{"compound": "Ag-Au-Pd-Sn compound AgAuPdSn", "space_group": "P3m1", "system": "(11-20) surface, 4.6 Å thick", "method": "r2SCAN", "mean NN distance [Å]": 2.698, "slab thickness d between the centres of the outermost atoms [Å]": 3.636, "minimum distance between any two atoms [Å]": 2.627}
{"compound": "Ta-Nb-W-Mo compound TaNbW4Mo10", "space_group": "P4/mmm", "method": "HSE06", "E_f [eV/atom]": -0.08}
{"compound": "HgZn4S3Te2", "space_group": "Cm", "system": "(010) surface, 4.1 Å film", "method": "r²SCAN+rVV10+SOC", "remark": "doubtful: it includes the strain energy of another functional's geometry", "surface energy [J m⁻²]": 0.35}
{"compound": "BaLaSi2", "space_group": "Cmcm", "system": "(100) surface, 6.8 Å film", "method": "PBEsol", "work function Φ [eV]": 3.12}
{"compound": "Ti-Mn-Ir compound Ti4Mn3Ir", "space_group": "Pmmm", "method": "PBEsol", "crystallographic density D_x [g/cm3]": 8.627, "mean NN distance [Å]": 2.534, "unit-cell edge length a [Å]": 2.969, "b [Å]": 4.258, "length of lattice vector c [Å]": 8.350, "mean nearest-neighbour (NN) distance of titanium for a coordination number of 8 [Å]": 2.579}
{"compound": "Cd5HgSe3Te3", "space_group": "P3m1", "system": "neutral Te vacancy (V_Te) (site 3 of 3), 36-atom host supercell, chemical potentials taken from the elemental phases", "method": "HSE06", "remark": "doubtful: two programs disagree under PBEsol", "defect formation enthalpy ΔH_f [eV]": 2.92}
{"compound": "SrHf14Si9", "space_group": "Cm", "system": "close pair", "method": "HISS", "DOS within ~0.4 eV of E_F [states/eV per atom]": 0.377}
{"compound": "Pd-Au-Sn compound PdAu2Sn6", "space_group": "C2/m", "system": "(100) surface, 5.0 Å thick", "method": "PBEsol", "surface energy [J m⁻²]": 0.72}
{"compound": "Zr2S", "space_group": "P63/mmc", "method": "GFN1-xTB (tight binding)", "DOS within ~0.4 eV of E_F [states/eV per atom]": 4.191}
{"compound": "TiTaRuCo", "space_group": "Pmmm", "system": "Mn substituting for Ta, 1 in 8", "method": "r2SCAN", "DOS within ~0.4 eV of E_F [states/eV per atom]": 0.481, "spin polarization P close to the Fermi level [%]": 48.88, "total spin magnetic moment of the cell [Bohr magnetons]": 16.42, "largest on-site spin moment [Bohr magnetons]": 3.868}
{"compound": "ordered Ta0.75Nb0.25W2", "space_group": "P3m1", "method": "r2SCAN", "DOS within ~0.4 eV of E_F [states/eV per atom]": 0.480}
{"compound": "As2Ge2Te5", "space_group": "P-3m1", "system": "Sn incorporated on the Ge sublattice (Sn_Ge), 1 out of 8", "method": "PET-OMat-S (machine-learned potential)", "remark": "doubtful: it includes the strain energy of another functional's geometry", "ΔE_sub [eV]": -0.29}